Computed values

AcCsF4 (#123), +1% uniaxial strain along [001] | PBEsol | E_strain: 0.248 meV/atom | applied uniaxial stress (σ > 0 for tension): 0.660 GPa
AlNbO6Sr2 (#87), +2.4% uniaxial strain along [110] | PBEsol | E_strain: 4.778 meV/atom | applied uniaxial stress (σ > 0 for tension): 5.303 GPa
Ga4AlP2As3 (R3m), -3% biaxial strain in the (0001) plane | r2SCAN | E_strain: 24.19 meV/atom | average in-plane stress (σxx + σyy)/2 (tensile > 0): -6.221 GPa
GeSi (#187), +0.5% biaxial strain in the (0001) plane | r2SCAN | E_strain: 0.630 meV/atom | average in-plane stress (σxx + σyy)/2 (tensile > 0): 1.076 GPa
rock-salt NZr, -2.4% biaxial strain in the (111) plane | AM05 (remark: doubtful) | E_strain: 18.94 meV/atom
La2Mg2Pd (#139), +3% biaxial strain in the (001) plane | PET-MAD-S 1.6 (machine-learned potential) | E_strain: 6.520 meV/atom | average in-plane stress (σxx + σyy)/2 (tensile > 0): 1.303 GPa
Pb3SSe2SnTe (#25), +2% uniaxial strain along [100], other dimensions held | PBEsol | E_strain: 3.076 meV/atom | applied uniaxial stress (σ > 0 for tension): 1.680 GPa
Ba4S2SeTe (#47), +0.5% uniaxial strain along [001] | MACE-MPA-0 (machine-learned potential) | E_strain: 0.152 meV/atom | applied uniaxial stress (σ > 0 for tension): 0.261 GPa